compound	symmetry	case	functional	shortest P-Mo interatomic distance [Å]	distance from P to the nearest ideal Si lattice site (vacant) [Å]
Mo3Si (trimolybdenum silicide)	Pm-3n, cubic	phosphorus trapped by the silicon vacancy, P coordinated by 12 Mo	r2SCAN	2.73	0.00